SiC (F-43m, #216), Sc_Si substitutional defect at a 90° Shockley partial with C core, Burgers vector 1/6⟨112⟩, line along ⟨110⟩, glide plane (111), core structure: glide set, with the double-period reconstruction, one defect per 12.3 Å of line by r2SCAN (remark: not checked against measurements) -> core-site defect level (0/-1) above bulk Ev 0.91 eV, charge transition level ε(0/-1) in the bulk, relative to the VBM 0.31 eV